Q: What does dielectric-dependent range-separated hybrid r²SCAN give for Te-site Ge in free-standing 2H-MoTe2 single layer (remark: a charge is only barely stable; such values missed their lab check)?
A: The E(+/0) - E_VBM is 0.11 eV, the E_CBM - E(+/0) is 1.80 eV and the ε(+1/0) vs. vacuum is -5.29 eV.

Q: What does LAK on r²SCAN geometries give for an O atom (bonded to 3 In; 2.88 Å from the defect) at an O vacancy holding two H (charge 0; as two H on metals; the missing O was bonded to 3 In; nearest metals In at 1.8 Å, In at 2.3 Å, In at 2.4 Å, In at 3.1 Å and In at 3.3 Å) in a-In-Zn-O (cation ratio In:Zn = 5:1) (remark: such values missed their lab check; a learned potential made the glass)?
A: The C_Q (e²qQ/h) of ¹⁷O is 5.15 MHz.

Task: estimate the DLPNO-CCSD(T)/CBS//B3LYP-D4 plus ωB97M-V/SMD solvation result for the aqueous reaction NH2OH + GeH(SiH3)3 → GeH(ONH2)(SiH3)2 + SiH4 (undissociated molecules at 1 mol/L in pure water, no explicit solvent) (remark: checked against only a few measurements).
Answer: Gibbs free energy of reaction at 25 °C 17.2 kJ/mol

Task: estimate the r²SCAN molecular dynamics result for one impact of a neutral 50 eV Ar atom on ML WSe2 (θ = 0°, impact parameters 1.12 Å to the topmost Se and 1.16 Å to W 1.7 Å below the top, T = 0 K, depth z positive into the slab from the highest host atom, z < 0 above it) (remark: one trajectory, not a mean).
Answer: E_kin of the projectile at 23.7 fs 22.36 eV, E_kin of the projectile at 30.3 fs 14.29 eV, E_kin of the projectile at 90.8 fs 1.98 eV, E_kin of the projectile at 173.2 fs 2.83 eV, E_kin of the projectile at 243.8 fs 3.42 eV and E_kin of the projectile at 300.1 fs 4.73 eV

Q: What does r²SCAN+rVV10 give for an isolated slab with 8 metal-atom layers built from bulk ferroelectric Pca21 ZrO2 in the (011) orientation (polar axis [001], F-substituted surfaces, 3 O per 38 Å² on each face exchanged for 2 F apiece) (remark: not checked against measurements)?
A: The cation interlayer distance d_7,8, counted from the positive polar face is 1.710 Å.

Q: What does r²SCAN+rVV10 give for perovskite SrHfO3 with 1 In for Hf and 1 Ta for Hf in 8 formula units (lowest arrangement found, stress-free, space group P-1, pseudocubic axes a ≤ b ≤ c) (remark: this method missed its lab check)?
A: The a-axis soft-mode frequency is 133 cm^-1, the frequency of the soft mode polarized along b is 137 cm^-1, the soft-mode wavenumber along c is 137 cm^-1, the fraction of the a-axis ionic permittivity due to the soft mode is 0.20, the ratio of the soft-mode dielectric strength to the ionic permittivity along b is 0.10 and the c-axis soft-mode contribution normalized to the c-axis ionic dielectric constant is 0.11.

Q: What does B3LYP-D4/C-PCM give for the intermediate in the aqueous cleavage of the Ge-H bond of Ge(SiH3)3-H (a cluster model of SiGe) by OH⁻ with N(CH3)4⁺ (3 further explicit waters, etchant at 1 mol/L, its parts already together, direct path with no adduct; at this point: with the bond broken and a new group on the center)?
A: The Ge–H_LG distance (LG: leaving group) is 3.417 Å, the Ge–O distance to the incoming group is 1.839 Å and the angle between the newly formed bond and the leaving-group bond is 40 degrees.

Task: estimate the PBEsol result for an isolated Cu adatom on Al(111) with 25% Co in the top layer (remark: the same calculation in r2SCAN+rVV10 missed its lab check on metal adatoms; the adatom is partly embedded, or the surface buckles under it; the clean slab's structure differs between functionals; the added element's arrangement is assumed).
Answer: E_ads (vs. isolated atom, negative = bound) -4.924 eV